DFT results

1. L21 ScPd2In: HSE06 density of states N(E) averaged over approximately E_F ± 0.2 eV 0.394 states/eV per atom, Fermi velocity averaged over the Fermi surface 8.243 10⁵ m/s
2. cubic intermetallic Hf2PdAg (No. 225): MACE-MPA-0 (machine-learned potential) G_VRH 24.88 GPa, aggregate Young's modulus Y (VRH) 69.86 GPa, C11 132.8 GPa, C12 115.2 GPa, C44 48.24 GPa, Poisson's ratio (Hill) 0.404